InGa3PSb3 [P3m1], -3% uniaxial strain along [1-100], other dimensions held; r²SCAN; DOS near EF (about ±0.2 eV): 0.068 states/eV per atom; strain energy: 7.756 meV atom⁻¹; tension-positive uniaxial stress: -3.014 GPa
MnRhF6 [R-3]; r²SCAN-L (remark: not the ground state); net spin moment: 0.50 Bohr magnetons per atom